Computed values

Within r2SCAN, CsUF₄ in Pnma (remark: the magnetic order is undecided) is found to have a total magnetic moment per atom of 0.5 μB/atom. Lu₂Rh₆B in Fm3̄m was studied in r2SCAN, where its total magnetic moment per atom equals 0.0 μB/atom. ZrTa₆B₄C₅ in R3̄m was studied in PBEsol, where its total magnetic moment per atom equals 0.0 μB/atom. Within PBE, CeRh₂Si₂ in I4/mmm is found to have a total magnetic moment per atom of 0.1 μB/atom.